Calculated properties

cubic AuAl₂ (space group Fm3̄m), free-standing (110) slab, 1.06 nm thick,, 5-layer slab at 300 K, current in the [11̄0] direction, from site projections within atomic spheres
functional: DFT-r2SCAN
proportion of the total ballistic conductance G_bal on the Al and Au atoms of plane 1 from the top: 22.6 %
proportion of the total ballistic conductance G_bal on the Al and Au atoms of plane 2 from the top: 17.8 %
proportion of the total ballistic conductance G_bal on the Al and Au atoms of plane 3 from the top: 19.2 %

hexagonal Ti (space group P6₃/mmc), free-standing wire, 0.78 nm across and running along [101̄0],, periodic cell of 14 atoms, current parallel to the wire at 300 K, weighted by atomic-sphere projections
functional: DFT-r2SCAN
remark: partly reconstructed from the ideal cut; a lower magnetic state may have been missed; magnetic here, unlike the bulk, perhaps spuriously; functionals differ widely on its moments
ballistic conductance projected onto the under-coordinated atoms, normalised to the total: 96.0 %